Relaxed structures from a DFT study of Fe on Al's site at the perfect basal screw dislocation in AlN (P63mc)

They can include metastable forms and reference structures, such as a clean host or a free molecule. Learned potentials proposed many of the starting structures, and made any amorphous part.

The defect in the dipole's cell (Al287FeN288, net moment 5 μB), relaxed in r2SCAN:
576
Lattice="16.2484 -14.9327 1.5532 16.1962 14.9327 -1.5536 0 0 12.4276" pbc="T T T"
N 22.724 7.18 -0.663
Al 10.132 7.762 -0.597
Al 20.931 7.771 -0.48
N 20.937 9.668 -0.458
Al 11.934 10.241 -0.452
N 20.931 4.708 -0.369
Al 11.943 5.282 -0.384
N 11.928 7.177 -0.437
N 17.327 7.181 -0.366
Al 15.532 7.767 -0.359
N 15.534 9.662 -0.362
Al 17.328 10.254 -0.357
N 15.538 4.689 -0.277
Al 17.329 5.286 -0.288
N 17.325 12.15 -0.29
Al 15.532 12.738 -0.267
N 11.927 2.19 -0.159
Al 20.904 2.815 -0.206
N 17.317 2.198 -0.11
Al 15.529 2.791 -0.126
N 15.559 -0.296 0.125
Al 17.344 0.3 0.104
N 20.954 -0.296 0.199
Al 11.958 0.288 0.162
N 3.775 2.2 0.181
Al 29.063 2.791 0.168
N 17.352 -2.783 0.295
Al 15.559 -2.194 0.269
Al 22.723 0.321 0.292
N 25.458 2.163 0.264
N 11.963 -2.798 0.359
Al 20.957 -2.197 0.393
N 10.199 -0.309 0.353
Al 10.177 -2.195 0.503
Al 7.442 2.788 0.518
N 10.164 -5.269 0.621
Al 22.759 -4.674 0.628
N 22.748 -2.774 0.602
N 7.44 4.684 0.582
Al 25.455 5.277 0.586
N 26.385 -5.273 0.931
Al 6.536 -4.675 0.93
N 9.215 7.171 0.941
Al 23.643 7.757 0.87
N 6.523 -2.775 0.959
N 23.659 4.737 0.96
Al 9.225 5.271 0.954
Al 26.396 -2.197 1.051
Fe 23.685 2.767 1.103
N 20.022 7.186 1.093
Al 12.837 7.764 1.123
N 12.84 9.656 1.109
Al 20.026 10.253 1.113
N 28.184 -2.799 1.194
Al 4.732 -2.2 1.17
N 26.416 -0.312 1.2
N 9.178 2.186 1.238
N 12.847 4.687 1.197
Al 20.022 5.293 1.186
N 14.631 7.176 1.195
Al 18.227 7.771 1.179
N 18.23 9.666 1.187
Al 14.632 10.249 1.192
Al 6.481 0.323 1.302
N 18.231 4.696 1.273
Al 14.639 5.28 1.261
N 14.632 12.144 1.27
Al 18.227 12.739 1.271
N 4.72 -0.303 1.371
N 31.779 -0.297 1.431
Al 28.176 0.288 1.389
N 14.626 2.195 1.444
N 19.997 2.2 1.386
Al 12.838 2.792 1.38
Al 18.215 2.797 1.419
Al 1.12 0.3 1.457
N 14.655 -12.738 1.663
Al 18.242 -12.136 1.694
N 12.873 -0.303 1.731
N 18.249 -0.296 1.683
Al 14.652 0.294 1.659
Al 20.033 0.308 1.703
N 28.149 2.19 1.707
N 18.257 -10.237 1.837
Al 14.666 -9.653 1.846
N 14.66 -2.788 1.838
Al 18.254 -2.195 1.841
Al 4.683 2.806 1.777
N 12.875 -10.246 1.906
Al 20.049 -9.641 1.927
N 14.659 -7.757 1.913
Al 18.254 -7.163 1.931
N 18.257 -5.268 1.923
Al 14.66 -4.684 1.917
N 20.044 -2.788 1.942
Al 12.867 -2.199 1.885
Al 9.222 0.272 1.899
N 6.436 2.175 1.937
Al 26.369 2.795 1.863
N 20.049 -7.748 2.018
Al 12.864 -7.168 1.983
N 12.867 -5.276 1.998
Al 20.053 -4.683 1.998
N 23.716 -0.298 1.979
N 9.238 -2.78 2.101
N 26.376 4.68 2.095
Al 6.506 5.27 2.124
N 9.246 -7.756 2.161
Al 23.669 -7.171 2.237
N 23.676 -5.268 2.206
Al 9.248 -4.681 2.191
Al 23.676 -2.194 2.171
N 7.454 -5.269 2.458
Al 25.47 -4.682 2.47
Al 7.455 -2.19 2.501
Al 22.721 5.271 2.542
N 22.724 7.172 2.453
Al 10.132 7.761 2.51
N 25.459 -2.782 2.561
N 10.156 4.682 2.554
Al 20.931 7.769 2.629
N 20.937 9.666 2.649
N 3.821 -2.784 2.724
N 7.502 -0.295 2.709
N 20.927 4.701 2.741
Al 11.943 5.281 2.723
N 11.929 7.177 2.67
N 17.327 7.18 2.741
Al 15.532 7.767 2.748
N 15.534 9.662 2.744
Al 11.933 10.242 2.655
Al 17.328 10.254 2.749
Al 29.088 -2.199 2.775
Al 25.438 0.272 2.76
N 22.606 2.133 2.818
Al 10.152 2.796 2.779
N 15.538 4.689 2.83
Al 17.329 5.285 2.819
N 17.325 12.15 2.817
Al 15.532 12.738 2.84
N 29.093 -0.303 2.927
N 11.927 2.19 2.947
Al 20.884 2.802 2.913
N 2.026 -0.296 2.984
Al 3.808 0.309 2.973
Al 30.873 0.294 3.002
N 17.315 2.198 2.997
Al 15.527 2.791 2.981
N 17.343 -12.735 3.223
Al 15.555 -12.142 3.234
N 15.557 -0.297 3.231
Al 17.342 0.299 3.21
N 20.929 -0.318 3.308
Al 11.958 0.288 3.269
N 3.775 2.199 3.288
Al 29.06 2.791 3.275
N 15.565 -10.244 3.384
Al 17.356 -9.648 3.398
N 17.351 -2.784 3.402
Al 15.558 -2.195 3.376
Al 22.691 0.301 3.4
N 25.392 2.182 3.409
N 20.957 -10.229 3.48
Al 11.969 -9.652 3.487
N 11.955 -7.756 3.543
N 17.354 -7.753 3.476
Al 15.559 -7.166 3.467
N 15.561 -5.271 3.471
Al 17.355 -4.68 3.468
N 11.963 -2.799 3.466
Al 20.948 -2.209 3.5
N 10.199 -0.31 3.46
Al 20.959 -7.167 3.589
N 20.963 -5.268 3.57
Al 11.961 -4.69 3.559
Al 10.176 -2.195 3.609
Al 7.443 2.788 3.625
Al 10.159 -7.17 3.702
N 10.164 -5.272 3.729
Al 22.757 -4.676 3.736
N 22.743 -2.777 3.712
N 7.44 4.684 3.688
Al 25.444 5.268 3.699
N 22.753 -7.763 3.765
N 26.385 -5.274 4.039
Al 6.536 -4.675 4.036
N 9.215 7.171 4.048
Al 23.643 7.763 3.979
N 6.523 -2.775 4.066
N 23.659 4.678 4.08
Al 9.225 5.271 4.061
Al 26.397 -2.196 4.158
Al 23.655 2.778 4.171
N 20.021 7.185 4.2
Al 12.837 7.764 4.23
N 12.84 9.656 4.216
Al 20.026 10.252 4.22
N 28.184 -2.799 4.301
Al 4.732 -2.2 4.277
N 26.417 -0.31 4.305
N 9.178 2.186 4.344
N 12.847 4.686 4.304
Al 20.02 5.292 4.294
N 14.632 7.176 4.302
Al 18.227 7.77 4.286
N 18.231 9.665 4.294
Al 14.633 10.249 4.299
Al 6.481 0.323 4.409
N 18.228 4.696 4.381
Al 14.638 5.28 4.368
N 14.633 12.144 4.377
Al 18.227 12.738 4.378
N 4.72 -0.303 4.478
N 31.78 -0.297 4.537
Al 28.178 0.287 4.495
N 19.98 2.195 4.504
Al 12.838 2.792 4.487
Al 18.207 2.797 4.531
Al 1.12 0.3 4.563
N 14.625 2.195 4.552
N 14.652 -12.738 4.769
Al 18.242 -12.136 4.801
N 12.873 -0.303 4.838
N 18.241 -0.299 4.792
Al 14.651 0.294 4.767
Al 20.022 0.304 4.81
N 28.148 2.189 4.813
N 18.257 -10.237 4.944
N 14.659 -2.789 4.946
Al 18.251 -2.196 4.949
Al 4.683 2.806 4.883
N 12.873 -10.247 5.013
Al 14.665 -9.653 4.953
Al 20.049 -9.641 5.034
N 14.658 -7.757 5.02
Al 18.254 -7.163 5.038
N 18.256 -5.269 5.03
Al 14.659 -4.684 5.024
Al 12.867 -2.199 4.991
Al 9.223 0.272 5.006
N 6.437 2.176 5.044
Al 26.374 2.796 4.975
N 20.049 -7.748 5.125
Al 12.863 -7.169 5.089
N 12.866 -5.276 5.105
Al 20.052 -4.684 5.107
N 20.041 -2.789 5.054
N 23.719 -0.3 5.08
N 9.238 -2.779 5.208
N 26.378 4.682 5.205
Al 6.506 5.27 5.231
N 9.24 -7.763 5.27
Al 23.669 -7.171 5.344
N 23.676 -5.268 5.314
Al 9.248 -4.679 5.298
Al 23.676 -2.194 5.278
N 7.455 -5.267 5.566
Al 25.471 -4.682 5.577
Al 7.455 -2.19 5.607
Al 22.727 5.269 5.646
N 22.726 7.169 5.557
Al 10.132 7.761 5.617
N 25.46 -2.782 5.667
N 10.156 4.682 5.661
Al 20.933 7.767 5.736
N 3.822 -2.784 5.831
N 7.502 -0.295 5.816
N 20.93 4.702 5.846
Al 11.943 5.281 5.83
N 11.929 7.177 5.776
N 17.327 7.181 5.849
N 20.938 9.665 5.756
Al 11.934 10.241 5.762
Al 29.089 -2.199 5.882
Al 25.443 0.272 5.866
N 22.653 2.172 5.862
Al 10.152 2.796 5.886
N 15.537 4.689 5.937
Al 17.328 5.286 5.927
Al 15.532 7.767 5.855
N 15.534 9.662 5.851
Al 17.328 10.254 5.856
N 17.326 12.149 5.923
Al 15.533 12.738 5.946
N 29.096 -0.303 6.032
Al 20.901 2.803 6.007
N 2.026 -0.296 6.09
Al 3.808 0.309 6.079
Al 30.875 0.294 6.108
N 11.927 2.19 6.055
N 17.311 2.197 6.108
Al 15.525 2.791 6.09
N 17.343 -12.735 6.33
Al 15.555 -12.142 6.339
N 15.555 -0.297 6.34
Al 17.339 0.299 6.319
N 20.94 -0.305 6.411
Al 11.958 0.288 6.376
N 3.775 2.2 6.394
Al 29.063 2.792 6.38
N 15.565 -10.244 6.49
Al 17.356 -9.648 6.505
N 17.35 -2.784 6.511
Al 15.557 -2.195 6.484
Al 22.702 0.322 6.489
N 25.4 2.188 6.517
N 20.957 -10.228 6.587
Al 11.969 -9.651 6.593
N 11.955 -7.755 6.649
N 17.353 -7.753 6.583
Al 15.559 -7.166 6.574
N 15.56 -5.271 6.578
Al 17.354 -4.68 6.576
N 11.963 -2.799 6.573
Al 20.953 -2.202 6.606
N 10.199 -0.309 6.567
Al 20.96 -7.166 6.697
N 20.964 -5.269 6.678
Al 11.96 -4.691 6.665
Al 10.177 -2.195 6.716
Al 7.442 2.788 6.732
Al 10.158 -7.17 6.808
N 10.163 -5.272 6.835
Al 22.758 -4.675 6.843
N 22.745 -2.776 6.819
N 7.44 4.684 6.795
Al 25.448 5.274 6.807
N 22.753 -7.763 6.872
N 26.385 -5.274 7.145
Al 6.535 -4.673 7.143
Al 23.644 7.764 7.084
N 6.523 -2.774 7.173
N 23.665 4.686 7.188
Al 9.225 5.271 7.168
N 9.215 7.171 7.155
Al 26.398 -2.196 7.263
Al 23.667 2.79 7.266
N 20.022 7.185 7.307
Al 12.837 7.764 7.337
N 12.84 9.656 7.322
Al 20.027 10.252 7.327
N 28.185 -2.799 7.408
Al 4.732 -2.2 7.384
N 26.422 -0.31 7.408
N 12.847 4.687 7.411
Al 20.022 5.292 7.399
N 14.631 7.176 7.409
Al 18.228 7.77 7.393
N 18.231 9.665 7.401
Al 14.633 10.249 7.405
Al 6.481 0.323 7.516
N 9.178 2.186 7.451
N 18.231 4.696 7.487
Al 14.638 5.28 7.475
N 14.634 12.144 7.484
Al 18.227 12.738 7.485
N 4.72 -0.303 7.585
N 31.781 -0.297 7.643
Al 28.182 0.287 7.601
N 19.995 2.2 7.604
Al 12.838 2.792 7.595
Al 18.215 2.797 7.635
Al 1.121 0.3 7.67
N 14.625 2.195 7.66
N 14.653 -12.738 7.875
Al 18.243 -12.135 7.907
N 12.873 -0.303 7.946
N 18.247 -0.296 7.898
Al 14.651 0.294 7.875
Al 20.029 0.309 7.915
N 28.154 2.189 7.918
Al 4.683 2.806 7.99
N 12.875 -10.246 8.119
N 18.258 -10.237 8.051
Al 14.666 -9.652 8.059
Al 20.049 -9.641 8.141
N 14.658 -7.756 8.126
Al 18.255 -7.162 8.145
N 18.257 -5.267 8.137
Al 14.66 -4.683 8.131
N 14.659 -2.788 8.053
Al 12.867 -2.199 8.098
Al 18.253 -2.194 8.056
Al 9.223 0.273 8.113
Al 26.381 2.799 8.077
N 20.049 -7.748 8.232
Al 12.864 -7.167 8.196
N 12.867 -5.275 8.211
Al 20.053 -4.68 8.214
N 20.044 -2.784 8.16
N 23.724 -0.294 8.182
N 6.437 2.176 8.151
N 9.238 -2.779 8.314
N 26.383 4.685 8.311
Al 6.506 5.27 8.338
N 9.241 -7.76 8.377
N 23.677 -5.267 8.421
Al 9.249 -4.679 8.404
Al 23.678 -2.189 8.382
Al 23.669 -7.17 8.451
N 7.455 -5.266 8.671
Al 25.471 -4.681 8.683
Al 7.455 -2.189 8.714
Al 22.729 5.275 8.75
N 22.727 7.173 8.663
Al 10.132 7.762 8.724
N 25.461 -2.781 8.772
N 10.156 4.682 8.768
Al 20.933 7.768 8.842
N 3.822 -2.784 8.938
N 7.502 -0.295 8.923
Al 11.943 5.282 8.937
N 11.929 7.177 8.883
N 20.938 9.666 8.863
Al 11.935 10.241 8.869
Al 29.09 -2.2 8.988
Al 25.449 0.274 8.966
N 22.663 2.179 8.952
Al 10.152 2.796 8.993
N 15.538 4.689 9.044
N 20.932 4.706 8.953
Al 17.329 5.285 9.033
N 17.327 7.18 8.955
Al 15.532 7.767 8.962
N 15.534 9.662 8.958
Al 17.328 10.254 8.963
N 17.325 12.15 9.031
N 29.099 -0.304 9.137
Al 20.908 2.808 9.111
Al 15.532 12.738 9.054
N 2.026 -0.296 9.198
Al 3.808 0.309 9.187
Al 30.877 0.294 9.214
N 11.927 2.19 9.162
N 17.317 2.198 9.213
Al 15.529 2.791 9.196
N 17.345 -12.735 9.436
Al 15.558 -12.141 9.445
N 15.558 -0.296 9.446
Al 17.344 0.3 9.426
N 20.946 -0.3 9.517
Al 11.958 0.288 9.483
N 3.775 2.2 9.501
Al 29.071 2.793 9.483
N 15.566 -10.243 9.597
Al 17.357 -9.647 9.612
N 17.352 -2.782 9.617
Al 15.559 -2.194 9.59
Al 22.707 0.328 9.593
N 25.408 2.19 9.614
N 20.957 -10.229 9.694
Al 11.972 -9.648 9.7
N 17.354 -7.752 9.689
Al 15.56 -7.165 9.681
N 15.562 -5.27 9.685
Al 17.355 -4.678 9.682
N 11.963 -2.798 9.68
Al 20.956 -2.198 9.713
N 10.199 -0.309 9.674
N 11.956 -7.753 9.756
Al 20.96 -7.165 9.803
N 20.965 -5.266 9.784
Al 11.961 -4.69 9.772
Al 10.177 -2.195 9.823
Al 7.442 2.788 9.839
Al 10.16 -7.167 9.914
N 10.164 -5.27 9.941
Al 22.759 -4.673 9.95
N 22.748 -2.772 9.925
N 7.44 4.684 9.902
Al 25.452 5.278 9.912
N 22.753 -7.762 9.979
Al 6.535 -4.673 10.25
Al 23.644 7.768 10.189
N 26.386 -5.272 10.252
N 6.523 -2.774 10.279
N 23.668 4.692 10.29
Al 9.225 5.272 10.274
N 9.215 7.171 10.261
Al 26.4 -2.198 10.368
Al 23.683 2.8 10.355
N 20.021 7.186 10.413
Al 12.837 7.764 10.444
N 12.84 9.656 10.43
Al 20.026 10.253 10.433
N 28.186 -2.8 10.514
Al 4.732 -2.2 10.491
N 26.427 -0.312 10.508
N 12.847 4.687 10.518
Al 20.021 5.294 10.505
N 14.632 7.176 10.516
Al 18.227 7.771 10.5
N 18.23 9.666 10.508
Al 14.633 10.249 10.513
Al 6.481 0.323 10.623
N 9.178 2.186 10.558
N 18.231 4.696 10.594
Al 14.639 5.28 10.582
N 14.633 12.144 10.591
Al 18.227 12.739 10.592
N 4.72 -0.302 10.691
Al 28.187 0.287 10.705
N 20 2.203 10.709
Al 12.839 2.792 10.701
Al 18.217 2.797 10.741
N 31.78 -0.296 10.751
Al 1.121 0.3 10.777
N 14.626 2.195 10.766
N 14.659 -12.738 10.98
Al 18.243 -12.135 11.014
N 18.253 -0.294 11.005
Al 14.652 0.295 10.981
Al 20.036 0.312 11.024
N 28.168 2.188 11.018
N 12.873 -0.303 11.052
Al 4.683 2.806 11.097
N 12.878 -10.244 11.224
N 18.258 -10.237 11.158
Al 14.668 -9.651 11.166
Al 20.049 -9.641 11.247
N 14.66 -7.755 11.233
N 18.258 -5.266 11.244
Al 14.66 -4.683 11.237
N 14.66 -2.788 11.16
Al 12.867 -2.198 11.205
Al 18.255 -2.193 11.162
Al 9.222 0.272 11.22
Al 26.399 2.796 11.168
N 20.049 -7.748 11.339
Al 12.865 -7.167 11.303
Al 18.255 -7.162 11.252
N 12.867 -5.275 11.318
Al 20.054 -4.679 11.32
N 20.047 -2.782 11.266
N 23.728 -0.288 11.293
N 6.436 2.176 11.258
N 9.238 -2.778 11.421
N 26.385 4.683 11.414
Al 6.506 5.27 11.445
N 9.243 -7.756 11.483
N 23.677 -5.267 11.527
Al 9.249 -4.678 11.511
Al 23.679 -2.187 11.489
Al 23.669 -7.17 11.558
N 7.456 -5.263 11.778
Al 25.471 -4.68 11.79
Al 7.455 -2.19 11.822
Al 22.724 5.282 11.847
N 25.462 -2.779 11.879
N 10.156 4.682 11.875
N 3.822 -2.784 12.044
N 7.502 -0.295 12.03
N 22.664 2.18 12.026
Al 29.088 -2.199 12.097
Al 25.462 0.271 12.065
Al 10.152 2.796 12.1
N 29.094 -0.303 12.248
N 2.026 -0.295 12.305
Al 3.808 0.309 12.294
Al 30.874 0.294 12.323
N 17.344 -12.735 12.544
Al 15.557 -12.142 12.554
N 15.565 -10.244 12.704
Al 17.356 -9.648 12.719
N 20.957 -10.229 12.801
Al 11.974 -9.649 12.806
N 17.354 -7.752 12.796
Al 15.56 -7.165 12.788
N 15.561 -5.271 12.792
Al 17.355 -4.679 12.789
N 11.957 -7.753 12.863
Al 20.96 -7.166 12.91
N 20.965 -5.268 12.89
Al 11.961 -4.689 12.879
Al 10.161 -7.166 13.021
N 22.753 -7.763 13.086
